First-principles data

crystal, space group, system, theory, remark, result
"H-covered Ru(0001) (θ = 1 ML, fcc sites)", -, "N atom (in a molecule with no bond to the surface; bonded to H, C and N) of intact adsorbed benzotriazole, surface coverage 0.99 nm⁻²", RPBE ΔSCF on r²SCAN+rVV10 geometries, "not checked against measurements; a charge-transfer final state, so the main line may lie higher", "core-level N 1s binding-energy shift (relative to N bonded to H, C and N in gaseous benzotriazole, after adding the adsorbate-free surface's work function) -1.33 eV"
"aqueous conversion of [Ti(C6H13NO3)(OH)2] (distorted octahedral, singlet, ligand bound by 2 alcohol O, 1 alcohol OH and 1 amine N, protonated at coordinated alcohol O) to [Ti(C6H12NO3)(OH)] (trigonal bipyramidal, singlet, ligand bound by 3 alcohol O and 1 amine N)", -, "balanced by liquid water; ligand, in any protonation state: triethanolamine", ωB97M-V/SMD//B3LYP-D4 with no outer waters, not checked against measurements, standard Gibbs energy change at 25 °C -15.5 kJ/mol
amorphous oxide of In and Zn in the atomic ratio 5:1, -, "O atom (bonded to 4 In; 2.74 Å from the defect) at interstitial H (charge -1; as H on metal; nearest metals In at 1.9 Å, In at 2.0 Å, Zn at 2.7 Å, In at 2.9 Å and In at 3.5 Å)", LAK on r²SCAN geometries, such values missed their lab check; a learned potential made the glass; usually not the lowest form at this charge; includes a lasting rearrangement of the glass, quadrupole coupling C_Q of ¹⁷O -1.21 MHz
amorphous In-Ga oxide (In:Ga = 2:1), -, "Ga atom (neighbours O at 1.90, 1.93, 1.94 and 2.06 Å; H at 1.57 Å; nearest metal Ga at 3.04 Å; 1.57 Å from the defect) at an O vacancy holding one H (charge -1; as H on metal; the missing O was bonded to 1 In and 2 Ga; nearest metals In at 1.5 Å, Ga at 2.1 Å, Ga at 2.1 Å, In at 3.2 Å and Ga at 3.4 Å)", r²SCAN ΔSCF, "not checked against measurements; a learned potential made the glass; the structure isn't a minimum in HSE06; it may ionize in a larger cell; metals trap two of the electrons, and in HSE06 such forms are almost never as stable as charge +1; without the cell's charged background, about 0.2 eV higher per unit of positive charge", core-level Ga 2p binding-energy shift (relative to its element's mean in the defect-free film) -0.41 eV
gas-phase oxidative addition Rh(EtCp) + PH3 → RhH(EtCp)(PH2), -, -, ωB97M-V//ωB97X-D3(BJ), this method missed its lab check on transition metals' reaction enthalpies, reaction enthalpy at 298 K -167.7 kJ/mol; Gibbs energy of reaction at 100 °C and 1 bar -103.5 kJ/mol; Gibbs energy of reaction at 200 °C and 1 bar -86.0 kJ/mol; Gibbs energy of reaction at 300 °C and 1 bar -68.6 kJ/mol; Gibbs energy of reaction at 400 °C and 1 bar -51.5 kJ/mol
non-crystalline In–Ga–Zn oxide with [In]:[Ga]:[Zn] = 4:1:1, -, "In atom (bonded to 6 O; 3.83 Å from the defect) at an O vacancy (charge +2; the missing O was bonded to 3 In and 2 Zn; nearest metals In at 2.3 Å, Zn at 2.5 Å, In at 2.5 Å, Zn at 2.5 Å and In at 2.6 Å)", r²SCAN, "such values missed their lab check, which had only other elements; a learned potential made the glass; includes a lasting rearrangement of the glass; the sign means little, as η is near 1", quadrupole coupling C_Q of ¹¹⁵In 153 MHz; field-gradient asymmetry η 0.94
amorphous oxide of Ga and Zn in the atomic ratio 1:1, -, "Ga atom (bonded to 4 O; 1.99 Å from the defect) at an O vacancy (charge +2; the missing O was bonded to 2 Ga and 1 Zn; nearest metals Ga at 2.0 Å, Ga at 2.1 Å, Zn at 2.1 Å, Ga at 2.2 Å and Ga at 3.2 Å)", r²SCAN, such values missed their lab check; a learned potential made the glass; includes a lasting rearrangement of the glass, quadrupole coupling C_Q of ⁷¹Ga 40.0 MHz; field-gradient asymmetry η 0.67
Al, Fm-3m, "randomly placed Ti atoms on Al sites, 5.8 per 100 lattice sites", r²SCAN on PBEsol geometries, -, rough share of the projected density of states at the Fermi level (on Al) 55 %; rough share of the projected density of states at the Fermi level (on Ti) 45 %
dissociation of adsorbed MoO2I into adsorbed MoOI and O on Mo(111), -, -, harmonic transition-state theory on optB88-vdW//rev-vdW-DF2, the same calculation in rev-vdW-DF2 missed its lab check on barriers, "log10 of the backward rate constant in s⁻¹ (300 °C, per site at unit coverages) 8.1"
unsupported (100) nanosheet comprising 8 cationic layers of t-Hf0.5Zr0.5O2 (P42/nmc), -, "3 HF adsorbed on each side of the slab per 37 Å² cell, Hf and Zr on alternating planes, indexed to a 3.6 × 3.6 × 5.2 Å bulk cell", LDA on r²SCAN+rVV10 geometries, not checked against measurements; it may have no barrier to the lower form; sensitive to the arrangement of H; only metastable, magnitude of the difference between its faces' vacuum levels 0.41 eV
hydrogen at an interstitial site near the junction of orthorhombic-phase HfO2(100) and amorphous Al2O3, -, "distance to interface 1 = 3.6 Å, in a-Al2O3, CN(O) = 1 at q = +1, CN(Al) = 2 at q = -1", HSE06, one site in one model; includes a wider rearrangement of the stack; this method missed its lab check, transition level above valence band of orthorhombic HfO2 (+1/-1) 4.02 eV; transition level below conduction band of orthorhombic HfO2 (+1/-1) 2.01 eV; transition level above valence band of amorphous Al2O3 (+1/-1) 3.58 eV; transition level below conduction band of amorphous Al2O3 (+1/-1) 1.86 eV
low-cristobalite SiO2(101) (single-silanol coverage: 4.9 nm⁻²), -, "gain peak (mostly the antisymmetric C-H stretch of CH3 bonded to N; the higher in wavenumber of 2 such) in the infrared difference spectrum (after less before, reacting groups only, field normal to the surface, 20 cm-1 line width) of the step Hf-O-H* + Zr(NMe2)4 → Hf-O-Zr(NMe2)3* + HNMe2 (earlier: HfCl4 binds at O-H and loses Cl as HCl, then H2O replaces the grafted group's Cl with OH, releasing HCl (three times)), cell area 1.6 nm²", r²SCAN+rVV10, not checked against measurements; the product may have lower forms, "infrared intensity gained (per cell, as that of one line of the same height) 17 km/mol"
monoclinic hafnium oxide, P21/c, "substitutional Os impurity at the Hf site, charge -3, spin 1/2, about C1 symmetry, nucleus: Os with 4 O at 1.97 to 2.09 Å and 1 Hf at 2.62 Å, part of the defect and with the most spin", HSE06, "transition-metal guests' couplings missed their lab check; this charge is never the stable one; the orbital term is left out, and may be large; the isotropic part lacks core polarization; in a test radical the isotropic part was over 25% off the all-electron value", axial ¹⁸⁹Os hyperfine coupling b (A∥ = a + 2b) -74.6 MHz
gas-phase dissociative electron attachment e⁻ + MgCp(NHtBu) → Mg(NHtBu) + Cp⁻, -, -, B2GP-PLYP-D3(BJ)//ωB97X-D3(BJ), not checked against measurements, thermochemical threshold energy at 0 K 1.77 eV
diamond-cubic germanium, Fd-3m, "substitutional Si adjacent to substitutional Ga, at the measured lattice, charge -1, C3v symmetry, atom: the defect's Si, with 1 Ga and 3 Ge as neighbours", r²SCAN, -, "on-site force constant (stiffest axis, with all other atoms held) 12.9 eV/Å²; on-site force constant (middle axis, with all other atoms held) 12.2 eV/Å²; on-site force constant (softest axis, with all other atoms held) 12.2 eV/Å²"
IGZO, P2/m, "substitutional N impurity at the O site adjacent to a substitutional N impurity at the O site, Ga and Zn in ordered rows, charge +2, total spin 1, O sites with 2 Ga, 2 Zn at mean 1.99 Å and with 3 In, 1 Zn at mean 2.12 Å, close to C1", PBEsol on HSE06 geometries, the ground state is unsure, net spin on all the Ga atoms 0.07 electrons; net spin on all the In atoms 0.06 electrons; net spin on all the N atoms 1.52 electrons; net spin on all the O atoms 0.23 electrons; net spin on all the Zn atoms 0.12 electrons
the reaction CH2CN* → CHCN* + H* on Al/Cu-terminated η2-CuAl(001) (axes b < c < a), -, -, optB88-vdW//rev-vdW-DF2, the same calculation in rev-vdW-DF2 missed its lab check, activation barrier from the adsorbed reactant 1.15 eV
non-crystalline In–Ga–Zn oxide with [In]:[Ga]:[Zn] = 3:1:1, -, "O atom (bonded to 3 In and 1 Ga; 2.77 Å from the defect) at an O vacancy with one H 3.6 Å away (charge -1; as H on metal; the missing O was bonded to 2 In and 1 Zn; the metals nearest to the vacant site are In at 1.6 Å, In at 2.1 Å, In at 2.2 Å, Zn at 2.6 Å and Zn at 3.1 Å)", r²SCAN, "such values missed their lab check; a learned potential made the glass; it may ionize in a larger cell; metals trap two of the electrons, and in HSE06 such forms are almost never as stable as charge +1", quadrupole coupling C_Q of ¹⁷O -1.97 MHz; field-gradient asymmetry η 0.40
"freestanding ZrO2 membrane with (-111) faces and 6 cation layers, derived from the monoclinic P21/c polymorph", -, "adsorbate 2 H2O on each face, 2 La on Zr site(s) and 1 O vacancy per 44 Å² surface cell, dopants in the outermost cation layer", r²SCAN+rVV10, not checked against measurements; includes a lasting rearrangement of the host, mean change on doping in the bond vectors of cation layer 1 (counted from the face near the dopants) 0.52 Å; mean change on doping in the bond vectors of cation layer 2 (counted from the face near the dopants) 0.10 Å; mean change on doping in the bond vectors of cation layer 3 (counted from the face near the dopants) 0.03 Å; mean change on doping in the bond vectors of cation layer 4 (counted from the face near the dopants) 0.01 Å; mean change on doping in the bond vectors of cation layer 5 (counted from the face near the dopants) 0.00 Å; mean change on doping in the bond vectors of cation layer 6 (counted from the face near the dopants) 0.00 Å
SiH2Br* dissociation to SiH2* + Br* over Si-terminated HfSi(210) (lattice constants b < c < a), -, -, harmonic transition-state theory on optB88-vdW//rev-vdW-DF2, the same calculation in rev-vdW-DF2 missed its lab check on barriers, "log10 of the forward rate constant in s⁻¹ (200 °C) 8.4; log10 of the forward rate constant in s⁻¹ (300 °C) 9.1; log10 of the forward rate constant in s⁻¹ (400 °C) 9.6; log10 of the backward rate constant in s⁻¹ (300 °C, per site at unit coverages) 5.9"
bilayer of GaSe-type Ga2SSe (Se-Ga-Ga-S from the bottom) on SnS2 in AbC AbbA stacking, -, "atomic planes listed from the bottom, A/B/C for anions, layers strained to share one in-plane unit cell", r²SCAN+rVV10, not checked against measurements, calculated band gap 0.95 eV
ordered AlSb0.75As0.25, P-43m, "substitutional I impurity at the Sb site, atomically ordered alloy, each species in equilibrium with its pure elemental phase", rev-vdW-DF2 with HSE06 band edges, not checked against measurements, formation energy with Fermi level in mid gap 1.11 eV; most stable charge with Fermi level in mid gap 2 e
W, Pm-3n, dissolved Ge, RPBE on r²SCAN geometries, the same calculation in r2SCAN missed its lab check on differences between solutes, "equilibrium activation energy of diffusion by vacancies, from its most stable site 5.74 eV"
Al8SbAs7, F-43m, "interstitial Ta, an ordered alloy", r²SCAN, the spin is unsure; a lower state may be missing, "unpaired electrons (charge +2) 3; unpaired electrons (charge +1) 2; unpaired electrons (charge 0) 1; local moment on the Ta atom (charge +2, in its PAW sphere) 1.52 μB; local moment on the Ta atom (charge +1, in its PAW sphere) 0.98 μB; local moment on the Ta atom (charge 0, in its PAW sphere) 0.49 μB"
HfF4(100) slab, -, "ligand transfer F* + AlH(CH3)2 → H* + AlF(CH3)2, which hands H to a top Hf atom (originally bonded to 6 F), 1.52 nm² surface cell", ωB97M-V//r²SCAN+rVV10, r2SCAN+rVV10 missed its lab check on barriers; a higher saddle may lie on the way; a lower path may exist, "activation barrier (from the adsorbed state) 0.45 eV; transition-state energy (relative to the separated reactants) -1.37 eV; reverse barrier (from the adsorbed products) 0.31 eV; overall barrier (largest rise from any state to a later one, desorption included) 2.21 eV"
"HfO2 (polar orthorhombic, No. 29) doped with Si and Ti on 3.12% and 3.12% of the cation sites respectively", -, "mechanically free, single SQS configuration Hf30SiTiO64, uniform polarization flip, spacer layers turn polar and polar layers turn into spacers", PBEsol, the same calculation in r2SCAN+rVV10 missed its lab check; real films switch at far lower fields, intrinsic coercive field from the path's steepest slope (forward) 11.2 MV/cm; intrinsic coercive field from the path's steepest slope (backward) 10.2 MV/cm
amorphous hydrogenated silicon with 10 at.% hydrogen content (simulated as H12Si108), -, "reaction Si-H + NH3 → Si-NH2 + H2 of one molecule with one Si-H bond, one 1.5 Å Si–H bond picked for a low transition state, attacked Si bonded to H at 1.50 Å and Si at 2.32, 2.36 and 2.37 Å, leaving H bonded to 1 Si", rev-vdW-DF2 on r²SCAN+rVV10 geometries, "barely checked against measurements; a learned potential made the glass; probably about 0.2 eV too low, to judge by coupled cluster on molecules; the highest of 2 saddles", activation barrier (from the molecule's lowest state beside the bond) 0.55 eV
an extra La atom in amorphous Si4O5N2, -, "charge +1, mean over cells", r²SCAN, not checked against measurements; a learned potential made the glass; a lower path may be missing, barrier to migrate 10 Å from its lowest site 4.12 eV
H3PO4 attack on a SiF3-NHSi(CH3)3 cluster representing SiCN with Si–N bond rupture in aqueous medium, -, "3 additional explicit water molecules, 1 M etchant, associative mechanism", LC-ωPBE-D3(BJ)/SMD//B3LYP-D4, "this method missed its lab check; the change with temperature is unreliable; rough, as its top isn't a saddle; ωB97M-V's Si-N barriers are far below those from measured etch rates", "log10 of the Eyring rate per bond in s⁻¹ (80 °C, 1 mol/L of etchant) 2.6; log10 of the Eyring rate per bond in s⁻¹ (160 °C, 1 mol/L of etchant) 4.7"
hydroxylated α-Al2O3(0001) termination with 15.3 μ-OH/nm², -, "C atom (in a molecule with no bond to the surface; bonded to 3 C and Ru; one of 3 alike) of intact adsorbed (2,4-dimethylpentadienyl)(ethylcyclopentadienyl)ruthenium, surface coverage 0.73 nm⁻²", HSE06 ΔSCF on r²SCAN+rVV10 geometries, not checked against measurements, "core-level C 1s binding-energy shift (relative to C bonded to 3 C and Ru in gaseous Ru(EtCp)(dmpd), a mean over 3 such atoms) -0.78 eV"
α-AlF3(01-12) at its fivefold-coordinated site, -, "ligand transfer F* + HCl → Cl* + HF, which hands Cl to a top Al atom (originally bonded to 5 F), 1.92 nm² surface cell", ωB97M-V//r²SCAN+rVV10, not checked against measurements; the ligand ends on another atom, reaction energy (from the separated reactants to the separated products) 0.31 eV
reactant complex of the gas-phase protolysis Pt(CH3)CpF2 + HF → PtCpF3 + CH4, -, calculated as a singlet, PW6B95-D3(BJ)//ωB97X-D3(BJ), not checked against measurements, enthalpy at 298 K relative to the separated reactants -63.6 kJ/mol